Simulation summary

At the r2SCAN+rVV10 level, a vacuum-separated Hf0.5Zr0.5O2 (001) slab containing 8 cation layers and constructed from the monoclinic structure (space group P21/c) (Hf/Zr alternating plane by plane, after adsorption of 2 H2O per side per 27 Å² cell) (remark: not checked against measurements; sensitive to the arrangement of H) shows a cation Bader charge averaged over cation layer 1 (layer 1 at the face with the higher vacuum level) of 2.66 e, a cation Bader charge averaged over cation layer 2 (layer 1 at the face with the higher vacuum level) of 2.66 e, a cation Bader charge averaged over cation layer 3 (layer 1 at the face with the higher vacuum level) of 2.66 e, a cation Bader charge averaged over cation layer 4 (layer 1 at the face with the higher vacuum level) of 2.66 e, a cation Bader charge averaged over cation layer 5 (layer 1 at the face with the higher vacuum level) of 2.66 e and a cation Bader charge averaged over cation layer 6 (layer 1 at the face with the higher vacuum level) of 2.66 e.

According to r2SCAN+rVV10, an isolated slab with 2 metal-atom layers built from bulk ferroelectric Pca21 HfO2 in the (111) orientation (polarization along c, 1 F⁻ adsorbed on the positive surface and 1 O replaced by F on the negative surface per 45 Å² cell) (remark: not checked against measurements) has a ⟨q_Bader⟩ of cations in cation layer 1 (numbered from the surface that P points to) of 2.65 e and a ⟨q_Bader⟩ of cations in cation layer 2 (numbered from the surface that P points to) of 2.65 e.

At the r2SCAN+rVV10 level, an isolated slab with 8 metal-atom layers built from bulk ferroelectric Pca21 ZrO2 in the (101) orientation (polar axis ∥ c, double-sided NH3 adsorption at 1 per 37 Å² per face) (remark: not checked against measurements; it may have no barrier to the lower form; only metastable) shows a ⟨q_Bader⟩ of cations in cation layer 1 (numbered from the surface that P points to) of 2.63 e, a ⟨q_Bader⟩ of cations in cation layer 2 (numbered from the surface that P points to) of 2.66 e, a ⟨q_Bader⟩ of cations in cation layer 3 (numbered from the surface that P points to) of 2.68 e, a ⟨q_Bader⟩ of cations in cation layer 4 (numbered from the surface that P points to) of 2.68 e, a ⟨q_Bader⟩ of cations in cation layer 5 (numbered from the surface that P points to) of 2.68 e and a ⟨q_Bader⟩ of cations in cation layer 6 (numbered from the surface that P points to) of 2.68 e.